Simulation summary

Compound, System, Method, Remark, Result
"(2×1) Si(100) with F on every dimer atom, one each", "etch step Cl(g) → Cl (on the site's own Si), with the surface's Si-Si parted (the first reaction of Cl• near the Si-Si dimer bond of (*Si)2(*SiF)SiF), 1.18 nm² surface cell", r²SCAN+rVV10, the path was followed in a higher electronic state; without the halogen atom's spin-orbit coupling, "zero-point energy correction to the reaction energy, from separated reactants to product 0.03 eV"
otherwise hydrogen-covered germanium (110) surface, "reaction CH3* + H* → CH4(g) (recombinative desorption) at two top atoms that face each other across a trough (Ge-CH3 and Ge-H), 1.36 nm² surface cell", r²SCAN+rVV10, "a state with two lone dangling bonds may have a lower, spin-polarized form", zero-point vibrational energy (ZPVE) correction to the reaction energy for forming the separated products 0.02 eV